Simulation summary

Within PBEsol, Mo2Cu3Ni (P-6m2) is found to have a bulk modulus B0 of 206 GPa.

KNaCu2TeSe (C2/m) was studied in PET-OMAD-S+D3(BJ) (machine-learned potential), where its bulk modulus B0 equals 43 GPa.

Within PBEsol, MgZn2S2Se (I-4m2) is found to have a bulk modulus B0 of 67 GPa.

HfSnS2Te2 (P3m1) was studied in rVV10, where its bulk modulus B0 equals 32 GPa.

Within PBEsol, SrCa2Se3 (P-3m1) is found to have a bulk modulus B0 of 50 GPa.

MgBeGe2As3P (P1) was studied in r²SCAN, where its bulk modulus B0 equals 70 GPa.

TiRu6Rh (Fm-3m) was studied in PBEsol, where its bulk modulus B0 equals 305 GPa.

Within HSE06, Ca2CdWO6 (R3) is found to have a bulk modulus B0 of 111 GPa.

MgCaSe2 (R3m) was studied in GAM, where its bulk modulus B0 equals 34 GPa.

Ag2Zn2In2TeSe5 (P1) was studied in PBEsol, where its bulk modulus B0 equals 54 GPa.

MgCdSSe (Pmm2) was studied in PET-OMAD-S (machine-learned potential), where its bulk modulus B0 equals 53 GPa.

Within HSE06, Ca2SeH2 (I4/mmm) is found to have a bulk modulus B0 of 51 GPa.

Ra2SeF2 (I4/mmm) was studied in PBEsol, where its bulk modulus B0 equals 44 GPa.

Within HSE06, Y3Zn2Al (P4/mmm) is found to have a bulk modulus B0 of 63 GPa.

SrCaAuAg (F-43m) was studied in HSE06, where its bulk modulus B0 equals 36 GPa.

Within PBEsol, BaLaTe2 (R-3m) is found to have a bulk modulus B0 of 45 GPa.

Within PBEsol, LuScIn4S8 (C2/m) is found to have a bulk modulus B0 of 61 GPa.

RbOsF6 (R-3m) was studied in PBEsol, where its bulk modulus B0 equals 14 GPa.

Within SevenNet-l3i5 (machine-learned potential), TiCu3Al4 (P4/mmm) (remark: doubtful: it relaxed to a cell whose proportions differ from the given one's by over 8%) is found to have a bulk modulus B0 of 112 GPa.

Within PET-MAD-S 1.6 (machine-learned potential), In2Ga3P4Sb (R3m) is found to have a bulk modulus B0 of 65 GPa.

Within PET-OMAD-S (machine-learned potential), Lu3GeSe2 (Immm) is found to have a bulk modulus B0 of 69 GPa.

Within PBEsol, Ga2Al2PBi3 (P3m1) is found to have a bulk modulus B0 of 48 GPa.

K3Sc2AlSb3H3 (R3) was studied in PET-MAD-S 1.6+D3(BJ) (machine-learned potential), where its bulk modulus B0 equals 21 GPa.

Within MACE-MPA-0 (machine-learned potential), In4AsPSb2 (I-4) is found to have a bulk modulus B0 of 46 GPa.